Calculated properties

gas-phase reaction SiMe3(NHSiMe3) → SiMe2(NHSiMe3) + Me / PBE0-D3(BJ) / ΔH_diss(298 K) of the bond: 371.0 kJ/mol / reaction entropy at 298 K and 1 bar: 170 J/(mol K)
the gas-phase reaction SiCl3(OiPr) → SiCl3 + OiPr / PBE0-D3(BJ) (remark: not checked against measurements) / ΔH_diss(298 K) of the bond: 468.5 kJ/mol / reaction entropy at 298 K and 1 bar: 188 J/(mol K)
gas-phase reaction SiCl3(NHEt) → SiCl3 + NHEt / CCSD(T)//PBE0-D3(BJ) (remark: not checked against measurements) / ΔH_diss(298 K) of the bond: 438.2 kJ/mol
gas-phase reaction SbMe2(NHtBu) → SbMe2 + NHtBu / CCSD(T)//PBE0-D3(BJ) (remark: not checked against measurements) / ΔH_diss(298 K) of the bond: 253.7 kJ/mol